Computed values

## NiTa2S6 in C2/m
r2SCAN+rVV10 results
ρ: 5.94 g/cm^3
energy above the lowest-energy combination of other phases: -6 meV atom⁻¹
cohesion energy: 5.43 eV per atom
density of states at the Fermi level: 0.13 per eV per atom

## fcc Ca in Fm-3m, (110) surface
r²SCAN results
surface formation energy: 0.59 J m⁻²

## defect chalcopyrite Ga2ZnTe4
G0W0@r2SCAN (with r2SCAN's spin-orbit coupling added) results
computed energy difference between the lowest direct and fundamental quasiparticle gaps (G₀W₀ including spin–orbit coupling): 0.14 eV

## Al8In3CoSb12(1-32) surface in P1
r2SCAN+rVV10 results
surface formation energy: 0.71 J m⁻²

## FeO in C2/c, double counting: following, kelvin: 600
PBEsol+DMFT at 600 K, paramagnetic results
computed paramagnetic-phase band gap from dynamical mean-field theory: 2.3 eV
maximum single-axis long-lived local moment of the paramagnetic phase from DMFT: 3.85 μB
maximum instantaneous local moment along a single axis (DMFT): 3.87 μB

## AlCdSbTe in Pmn2_1
r2SCAN+rVV10 results
splitting between the lowest and next conduction bands at the conduction band minimum: 0.31 eV
minimum energy spacing between the highest and second-highest valence bands near the band edge: 0.00 eV
minimum eigenvalue of the hole effective-mass tensor: 0.19 m_e
effective hole mass m_h* along the direction of largest mass: 1.90 m_e
absolute VBM offset between spin channels: 0.00 eV
VB1–VB2 splitting at the VBM: 0.08 eV

## TaIrSi in Pnma, (210) surface
the study of adsorption in BEEF-vdW (on RPBE's structures) results
BEEF-vdW ensemble uncertainty in the H adsorption energy: 0.07 eV

## LuYO4(11-1) surface in Cm
r²SCAN results
surface formation energy: 1.02 J m⁻²

## Sn3BaS4 in P2_1/m
HSE06+D3 results
formation energy from the elements: -1.00 eV per atom

## CuPt-ordered GaAlAs2 in R3m, (11-20) surface
r²SCAN results
r²SCAN adsorption energy E_ads of molecularly adsorbed H2: -0.06 eV

## CdCa2SrO4(201) surface in Cmmm
the study of adsorption in HSE06 (starting from r2SCAN's structures) results
fluorine adsorption energy calculated with the HSE06 hybrid functional: 0.95 eV

## SnTa8(10-11) surface in R-3
r²SCAN results
surface formation energy: 2.29 J m⁻²